Computed values

A Si atom (bonded to 3 O at 1.63 Å and 1 Si at 2.39 Å; 1.4 Å from the defect's centre; 3.3 Å into the amorphous SiO2 from the interface) at an O vacancy (charge 0; 3.0 Å into the amorphous SiO2 from the interface) in a stack of o-Hf0.5Zr0.5O2(100)/a-SiO2 heterostructure was studied in HSE06 ΔSCF (remark: atoms' shifts narrowly missed their lab check; one small model of the interface; the alloy is an ordered stand-in; the frozen core made Si's shifts 12% too large in test molecules), where its core-level shift (CLS) of Si 2p from its mean binding energy inside the pristine (defect-free) amorphous SiO2 equals -0.84 eV.

Within PBEsol, HfO2:(Sc,V) in the polar Pca2₁ phase, on 6.25% and 6.25% of cation sites respectively (no applied stress, random alloy modelled by one Hf28Sc2V2O64 SQS, single-domain, axis convention: 1 the longest axis, 3 parallel to P on the fluorite-referenced branch) (remark: not checked against measurements) is found to have an elastic tensor component C11 of 292 GPa, an elastic tensor component C22 of 355 GPa, an elastic tensor component C33 of 353 GPa, an elastic tensor component C23 of 109 GPa, an elastic tensor component C13 of 77 GPa and an elastic tensor component C12 of 104 GPa.

Within rev-vdW-DF2, the band of the S-H stretch of SH bonded to Hf (one mode per cell) at the reacting site after the step O-HfBr3* + H2S → O-HfBr2(SH)* + HBr (earlier: HfBr4 binds at O-H and loses Br as HBr) on low-cristobalite SiO2(101) (single-silanol coverage: 4.9 nm⁻²) (lateral cell size 1.6 nm²) (remark: not checked against measurements; the product may have lower forms) is found to have an out-of-plane IR intensity per cell of 0.1 km/mol.

Within PBE0-D3(BJ) on r²SCAN+rVV10 geometries, the reaction P=O + H2 → P(H)-OH of one molecule with one P=O bond in B- and P-doped silica glass with B:P:Si = 3:2:14 (simulated as Si28B6P4O75) (reaction at one representative 1.45 Å bond, the attacked phosphorus lying 1.45, 1.56, 1.56 and 1.58 Å from its four bonded O atoms, the double-bonded oxygen joined to 1 P) (remark: the same calculation in r2SCAN+rVV10 missed its lab check on reaction energies; the glass is a bond-switching model) is found to have a net reaction energy E_rxn (reference: molecule in vacuum and empty glass matrix, negative values favorable) of 0.64 eV.

Al(N,N'-diisopropylacetamidinate)Cl2* → AlCl2* + N,N'-diisopropylacetamidinate* on Al-terminated Ni2Al3(10-11) (iPr-amd: N,N'-diisopropylacetamidinate) was studied in r²SCAN+rVV10//rev-vdW-DF2 (remark: the same calculation in rev-vdW-DF2 missed its lab check), where its activation energy from the adsorbed reactant equals 0.78 eV and its transition-state energy referenced to the vapour-phase reactant equals -1.04 eV.

A Mo interstitial defect in 4H-SiC (space group P63mc, #186) (polytype 4H, defect charge +1, total spin 1/2, point group close to C3v) was studied in DD-PBE0 on HSE06 geometries, where its integrated spin density summed over all C sites equals 0.28 electrons, its integrated spin density summed over all Mo sites equals 0.58 electrons and its integrated spin density summed over all Si sites equals 0.14 electrons.

An O atom (bonded to 4 In; 2.46 Å from the defect) at interstitial H (charge -1; as a hydroxyl; nearest metals In at 2.6 Å, In at 2.7 Å, In at 2.8 Å, In at 2.8 Å and In at 2.9 Å) in am-In2O3 was studied in r2SCAN (remark: such values missed their lab check; a learned potential made the glass; metals trap two of the electrons, and in HSE06 such forms are almost never as stable as charge +1; includes a lasting rearrangement of the glass), where its nuclear quadrupole coupling constant C_Q of ¹⁷O equals 4.17 MHz and its asymmetry ηQ of the quadrupole coupling tensor equals 0.39.

Within r²SCAN+rVV10, a surface Hf atom (bonded to 4 O and 2 F, and to O of the adsorbate; 1.0 Å below the adsorbate-free surface's top heavy atom) beside intact adsorbed RuO4 on fluorine-terminated m-HfO2(001) with a bridging F density of 7.6 nm⁻² (at a coverage of 0.95/nm²) (remark: one of several forms of this termination; the surface is metastable, as it has a lower form) is found to have a minimum Hf–O bond length of 1.94 Å, a Hf-O bond length (max) of 2.22 Å, a minimum Hf–F bond length of 2.10 Å, a Hf-F bond length (max) of 2.16 Å and a d(Hf–O_ads) of 2.30 Å.

A pair made of a H interstitial defect and a substitutional N impurity at the O site in C-type Y2O3 (charge 0, C1 symmetry, local vibrational mode: the 2nd highest of 3, a bend or wag of H across its bond to N) was studied in RPBE at r²SCAN's lattice, where its harmonic wavenumber ν̃ equals 879 cm⁻¹.

Within LAK on r²SCAN geometries, a Ga atom (neighbours O at 1.82, 1.82, 1.82 and 1.91 Å; nearest metal Zn at 3.04 Å; 2.25 Å from the defect) at an O vacancy (charge +2; the missing O was bonded to 2 In, 1 Ga and 1 Zn; nearest metals In at 2.1 Å, Ga at 2.2 Å, In at 2.3 Å, Zn at 2.6 Å and In at 3.2 Å) in amorphous In-Ga-Zn-O (In:Ga:Zn = 2:3:1) (remark: such values missed their lab check; a learned potential made the glass; the sign means little, as η is near 1) is found to have a nuclear quadrupole coupling constant C_Q of ⁷¹Ga of 23.0 MHz and an asymmetry ηQ of the quadrupole coupling tensor of 0.96.

SiHSi* dissociation to SiH* + Si* at the (100) surface of rhodium was studied in optB88-vdW//rev-vdW-DF2 (remark: not checked against measurements; an adsorbate has partly split), where its energy of reaction with all species adsorbed separately equals -0.17 eV.

Within PBEsol at r²SCAN's lattice, a pair made of a substitutional Sr impurity at the Zr site and a substitutional Cl impurity at the O site in monoclinic ZrO2 (q = +3, 3-coordinate O site, point group C1) is found to have an average Cl–O bond length (2 bonds of the defect Cl, 72-site supercell, single k-point) of 1.731 Å.

Within PBEsol, randomly placed Si vacancies in Co2Si (space group Pnma) (3.1 per 100 lattice sites, or 9% of the Si sites, begun with parallel moments) (remark: any ferromagnetism of this host is weak, and may not be real) is found to have a magnetic moment magnitude averaged over atoms of 0.31 Bohr magnetons and a largest local magnetic moment magnitude of 1.35 Bohr magnetons.

Within PBEsol, a perovskite superlattice with SrTiO3 and SrZrO3 layered parallel to the (110) plane (stacking 2/2, all stresses relaxed, Pc structure, pc axes a ≤ b, single-domain state at 0 K, cell shape and size fixed) (remark: the same calculation in r2SCAN+rVV10 missed its lab check; the cell is polar, so this may be a frozen ferroelectric's response; omits the quantum motion that keeps real SrTiO3 non-polar) is found to have a dielectric constant perpendicular to the layers from a finite difference between ±1 MV/cm of 80.9, a polarization change ΔP⊥ under 1 MV/cm applied normal to the layers of 7.07 μC/cm2 and an out-of-plane ESD at 1 MV/cm of 3.48 J/cm³.

the reaction Cu(hfac)(cod)* + O* → Cu(cod)* + CF3C(O)2CHC(CF3)O* on Cu(111) (cod: 1,5-cyclooctadiene, hfac: hexafluoroacetylacetonate) was studied in harmonic transition-state theory on RPBE//rev-vdW-DF2 (remark: the saddle is only one stage's, and another may be higher; a lower minimum lies just before the saddle; DFT didn't follow the whole path), where its log10 of the site-normalized forward rate constant in s⁻¹ at unit coverages, 200 °C equals 5.6, its log10 of the site-normalized forward rate constant in s⁻¹ at unit coverages, 300 °C equals 6.8 and its log10 of the site-normalized forward rate constant in s⁻¹ at unit coverages, 400 °C equals 7.6.

Within DD-RSH-CAM, a substitutional Bi impurity at the P site in cubic GaP is found to have an emission FWHM at 300 K for electron capture in charge state +1 of 0.25 eV.

Within r2SCAN, non-centrosymmetric orthorhombic Pca21 HfO2 co-substituted with N on 3.12% of the anion positions and H on 3.12% of the anion positions (zero external stress, Hf32O60N2H2 periodic cell, one domain, index 1 for the long axis and 3 for the polar axis, pointing along P relative to fluorite) (remark: not checked against measurements) is found to have an elastic tensor component C44 of 91 GPa, an elastic tensor component C55 of 90 GPa and an elastic tensor component C66 of 130 GPa.

Within HSE06 on r²SCAN geometries, a Zn atom (bonded to 5 O; to 6 O without the defect; 2.96 Å from the defect) at an O vacancy with one H 3.3 Å away (charge -1; as H on metal; the missing O was bonded to 2 In and 2 Zn; the metals nearest to the vacant site are In at 1.6 Å, Zn at 1.8 Å, Zn at 2.0 Å, Zn at 2.3 Å and Zn at 3.6 Å) in amorphous In-Ga-Zn-O (In:Ga:Zn = 5:1:6) (remark: such values missed their lab check; a learned potential made the glass; it may ionize in a larger cell; metals trap two of the electrons, and in HSE06 such forms are almost never as stable as charge +1) is found to have a QCC C_Q for Zn-67 of 23.7 MHz.

Within r²SCAN+rVV10, the reaction Al-O + CH3OH → Al-OCH3 + H-O of one molecule with one Al-O bond in LaAlO3 in non-crystalline form (at one 1.72 Å bond chosen for a low-energy saddle point, where the Al under attack has 4 O neighbours and the leaving O has 1 Al and 2 La, its other bonds lying at 103° and 143° to this one) (remark: a learned potential made the glass; other bonds change too; rough, as the saddle's unstable mode wasn't resolved; the attacked bond doesn't fully break; a higher saddle may lie on the way) is found to have a ZPE(TS) − ZPE(free gas) − ZPE(empty glass) of 0.05 eV.

Within r2SCAN, an O atom (bonded to 3 In at 2.01 to 2.10 Å) in amorphous In-Zn-O with In:Zn = 1:1 (quenched, defect-free, sample ID 7) (remark: such values missed their lab check; a learned potential made the glass) is found to have a nuclear quadrupole coupling constant C_Q of ¹⁷O of 5.79 MHz and an asymmetry ηQ of the quadrupole coupling tensor of 0.36.

Within rev-vdW-DF2, AlH3(N(CH3)3) adsorbed on Al/Sc-terminated Al3Sc(111) precovered with 2.5 acac per nm² (2.03 nm² cell, acac: acetylacetonate) (remark: it may split as it lands) is found to have a Bader charge on the adsorbate (net) of -0.55 e, a change in work function due to adsorption of -0.65 eV and a maximum harmonic vibrational wavenumber of the adsorbate of 3067 cm⁻¹.

Within r2SCAN, interstitial F at the coincidence interface of B20 CoSi(001) with Ti(0001) (one solute atom per 1.15 nm², matched at 6:15 surface cells, rotated by 0°, Ti strained by 3.4% and -0.5%) (remark: this method missed its lab check; an idealized interface, with no sites tried inside the Ti; the partner has distorted; r2SCAN probably overstates its magnetism; a lower, rearranged form isn't counted; may not be fully relaxed; the host has moments that may be an artifact; the interface was relaxed in a higher electronic state; the conductor would break within itself first) is found to have a ΔW_sep per solute atom (Rice-Wang), solute on the Ti fracture surface, negative for embrittlement of -1.96 eV and a W_sep(segregated) − W_sep(clean), solute on the Ti free surface of -0.27 J m-2.

Within ωB97M-V/C-PCM//B3LYP-D4, the wet-etch step in which aqueous F⁻ breaks the Ti-O bond of the TiO2 cluster model TiF3-OTi(OH)3 (3 additional explicit waters, etchant concentration 1 mol/L, via initial coordination of the entering group to the metal) (remark: this method missed its lab check; the metal has fewer neighbors than in many solids, so may react far more easily than its film; the metal may hold too few waters; ωB97M-V's barriers on metals are below measured ones; forms with a further bridge, which can be much lower, were left out) is found to have an activation free energy at 25 °C (largest rise from the reactants or any earlier minimum) of 64.4 kJ mol⁻¹ and a decadic logarithm of the Eyring–Polanyi rate per bond in s⁻¹ at 25 °C with etchant at 1 mol dm⁻³ of 1.5.

two-step Ir-on-Ir(211) thermal ALD (pulse order [CpIr(CO)2] → H2O) (doses: 10 Pa for 2 s then 100 Pa for 10 s, with 5 s purges) was studied in a mean-field microkinetic model on RPBE//rev-vdW-DF2 (worse than guessing on published processes) (remark: this model missed its lab check; every site acts as a step edge in the model; the precursor already loosens a ligand as it lands; the model has no sink for the precursor's carbon, so any that stays limits growth; no growth of Ir, with solid C favoured; that may be false, as this functional puts deposition too far uphill), where its net Ir gain per ALD cycle at a substrate temperature of 200 °C equals 0.0059 atoms/nm².